Within rev-vdW-DF2, the band of the symmetric C-H stretch of CH3 bonded to Hf (one mode per cell) at the reacting site after the step O-H* + Hf(MeCp)2Me(OMe) → O-Hf(MeCp)Me(OMe)* + MeCpH on (101) surface of α-cristobalite SiO2 with 4.9 Q³ silanols/nm² (1.6 nm² per periodic cell) (remark: the product may have lower forms) is found to have an average length of the stretching bonds of 1.105 Å.

The band of the Al-O stretch of OH bonded to Al (mixed with the motion of the slab's own bonds; bend of OH bonded to Al; the lower in wavenumber of 2 such; one mode per cell) at the reacting site before the step O-H* + HfCl4 → O-HfCl3* + HCl on amorphous Al2O3 with a surface OH density of 7.2 nm⁻² (1.1 nm² per periodic cell) was studied in r²SCAN+rVV10 (remark: one small patch, and a learned potential made the glass; other bonds also changed, which the equation doesn't show), where its average length of the stretching bonds equals 1.732 Å and its longitudinal interatomic force constant (Cartesian IFC) of the bond equals 19.5 eV/Å².

The band of the O-H stretch of OH bonded to two Zr (3 modes per cell) at the reacting site before the step O-H* + MoO2Cl2 → O-MoO2Cl* + HCl on hydroxylated m-ZrO2(001) (7.5 μ-OH per nm²) (1.1 nm² per periodic cell) was studied in PBEsol, where its average length of the stretching bonds equals 0.972 Å.

The band of the Si-H stretch of SiH bonded to three Si (2 modes per cell) at the reacting site after the step SiHCl3(g) → SiHCl2* + Cl* (at two neighbouring top atoms (bare Si and bare Si)) on otherwise H-covered Si(111) (1.2 nm² cell) was studied in r²SCAN+rVV10 (remark: the product may have lower forms), where its average length of the stretching bonds equals 1.489 Å and its longitudinal interatomic force constant (Cartesian IFC) of the bond equals 16.3 eV/Å².

Within rev-vdW-DF2, the band of the Si-H stretch of SiH2 bonded to N and O (the higher in wavenumber of 2 such; one mode per cell) at the reacting site before the step O-SiH2(NEt2)* + H2O → O-SiH2(OH)* + HNEt2 (earlier: SiH2(NEt2)2 binds at O-H and loses NEt2 as HNEt2) on amorphous InGaZnO4 with a surface OH density of 6.9 nm⁻² (1.2 nm² per periodic cell) (remark: one small patch, and a learned potential made the glass) is found to have an average length of the stretching bonds of 1.496 Å.

Within r²SCAN+rVV10, the band of the Al-F stretch of F bonded to two Al (one mode per cell) at the reacting site after the step MoF6 → MoF5* + F* on adsorbate-free Al(111) (1.1 nm² per periodic cell) (remark: the product may have lower forms) is found to have an average length of the stretching bonds of 1.829 Å and a longitudinal interatomic force constant (Cartesian IFC) of the bond of 7.3 eV/Å².

Within rev-vdW-DF2, the band of the C-O stretch of CO bonded to Ni and Rh (2 modes per cell) at the reacting site after the step Ni(CO)4 → Ni(CO)3* + CO* on adsorbate-free Rh(111) (1.0 nm² per periodic cell) (remark: the product may have lower forms) is found to have an average length of the stretching bonds of 1.175 Å.

The band of the less bonded N-H stretch of hydrogen-bonded NH2 bonded to Hf and Si (one mode per cell) at the reacting site before the step N-HfCl2(NH2)* + NH3 → N-HfCl(NH2)2* + HCl (earlier: HfCl4 binds at N-H and loses Cl as HCl, then NH3 replaces the grafted group's Cl with NH2, releasing HCl) on β-Si3N4(0001) (NH2: 6.0 nm⁻², NH: 6.0 nm⁻²) (1.5 nm² per periodic cell) was studied in PBEsol, where its average length of the stretching bonds equals 1.026 Å.

Within rev-vdW-DF2, the band of the N-C stretch of CH3 bonded to N (mixed with the C-C stretch of CH3 bonded to C; the lower in wavenumber of 2 such; 3 modes per cell) at the reacting site after the step Ge-H* + Hf(NEtMe)4 → Ge-Hf(NEtMe)3* + HNEtMe on hydrogen-terminated germanium (100)-(2×1) with one hydrogen atom at each end of every dimer (1.3 nm² per periodic cell) (remark: the product may have lower forms) is found to have an average length of the stretching bonds of 1.458 Å.

The band of the antisymmetric C-H stretch of CH3 bonded to N (mixed with the C-H stretch of CH3 bonded to N; the 3rd highest in wavenumber of 3 such; 2 modes per cell) at the reacting site after the step Hf(NMe2)4 → Hf(NMe2)3* + NMe2* on Ru(0001), with a quarter layer of O in hcp hollows (2×2) (1.0 nm² cell) was studied in PBEsol (remark: the product may have lower forms), where its average length of the stretching bonds equals 1.114 Å.

Within r²SCAN+rVV10, the band of the C-H stretch of CH bonded to two C and Ru (4 modes per cell) at the reacting site after the step O-H* + Ru(EtCp)(dmpd) → O-Ru(EtCp)* + Hdmpd (dmpd = 2,4-dimethylpentadienyl) on hydroxylated monoclinic HfO2(-111) slab carrying 2.3 bridging and 2.3 terminal OH groups per square nanometer (1.3 nm² per periodic cell) (remark: the product may have lower forms) is found to have an average length of the stretching bonds of 1.082 Å and a longitudinal interatomic force constant (Cartesian IFC) of the bond of 33.4 eV/Å².

The band of the symmetric Mo-Cl stretch of Cl bonded to three Mo (mixed with the symmetric W-Cl stretch of Cl bonded to Mo and W; one mode per cell) at the reacting site before the step WCl4* → WCl3* + Cl* (earlier: WCl5 dissociates at its bond to Cl) on adsorbate-free Mo(110) (1.1 nm² per periodic cell) was studied in rev-vdW-DF2, where its average length of the stretching bonds equals 2.492 Å.

The band of the Ga-O stretch of OH2 bonded to Ga (mixed with the torsion of OH bonded to Ga; 4 modes per cell) on GaN(0001), with OH on three in four of the top Ga atoms and H2O on the rest (1.0 nm² cell) was studied in r²SCAN+rVV10 (remark: the slab has an unscreened polarization field), where its average length of the stretching bonds equals 1.946 Å, its longitudinal interatomic force constant (Cartesian IFC) of the bond equals 7.8 eV/Å² and its weight of the assigned motion in the band equals 62 %.

Within rev-vdW-DF2, the band of the Zn-O stretch of O bonded to Hf and three Zn (mixed with the motion of the slab's own bonds; one mode per cell) at the reacting site after the step HfCl4 → HfCl3* + Cl* on bare wurtzite ZnO(10-10) (1.3 nm² cell) (remark: the product may have lower forms) is found to have an average length of the stretching bonds of 2.097 Å.